DFT results

Experimentally, NaBr (Fm-3m) has a band gap of 7.7 eV (single crystal). Calculations on rocksalt NaBr (Fm-3m) with GGA-PBEsol yield a computed minimum vertical band gap of 4.054 eV. Calculations on tetragonal Pb2RuTaO6 (P4/mmm) (uniaxially strained by +1% along [001]) with GGA-PBEsol yield a volume of 12.8 Å³ per atom. Calculations on MoTaS3Se (P3m1) with PBE+D3(BJ) yield a volume of 18.6 Å³ per atom. With GFN1-xTB (tight binding), we obtain for trigonal NbWS3Se (P3m1) (uniaxially strained by -2% along [11-20]) a mean density of states in a window of roughly ±0.2 eV centred on EF of 0.754 states/eV per atom, an E_strain of 3.087 meV atom⁻¹ and a uniaxial stress (tension positive) of -3.085 GPa. With LDA, we obtain for rhombohedral Y2Zn17 (R-3m) a mean density of states in a window of roughly ±0.4 eV centred on EF of 0.230 states/eV per atom. With GGA-PBEsol, we obtain for ScInN2 (R-3m) (-2.4% biaxial strain in the (0001) plane) (remark: without LO-TO splitting) a top zone-centre optical mode of 610 cm^-1. Calculations on lithium formate monohydrate (LiCH3O3) (-1.5% biaxial strain parallel to (001)) with MACE-MPA-0+D3(BJ) (machine-learned potential) yield an E_strain of 0.396 meV atom⁻¹ and a mean in-plane stress σ∥ (positive = tensile) of -0.429 GPa. With GGA-PBE, we obtain for monoclinic Ge2ZrTiO8 (P2) (-1.5% biaxial strain parallel to (001)) an E_strain of 3.937 meV atom⁻¹ and a mean in-plane stress σ∥ (positive = tensile) of -3.326 GPa.